Calculated properties

Formula, Symmetry, Method, Volume [Å^3/atom]
monoclinic Ba₂AmB₂O₆, "C2/m, no. 12", r2SCAN, 14.8